Calculated properties

* gas-phase dissociation SiMe2Cl → SiMeCl + CH3: ωB97M-V//ωB97X-D3(BJ) (remark: not checked against measurements) bond cleavage energy at 0 K 2.28 eV
* otherwise H-terminated 4H-SiC(0001), reaction SiH3* → SiH2* + H* (decomposition of an adsorbed fragment; the group's H moves to a surface Si atom that is two bonds from its site) at two neighbouring top atoms (Si-SiH3 and bare Si), 0.98 nm² simulation cell: r2SCAN+rVV10 d(H–Si) at the TS (bond formed) 1.76 Å, TS bond length of the Si–H bond that is cleaved 1.83 Å, ν_i(TS), lower bound 1001 cm^-1